Calculated properties

| Formula | Symmetry | Theory | Remark | Mixing energy relative to YbIn and GdIn in the Pm-3m structure [meV per atom] |
|---|---|---|---|---|
| trigonal YbGd2In3 | #164 | AM05+U | doubtful: it includes the strain energy of another functional's geometry | 4.990 |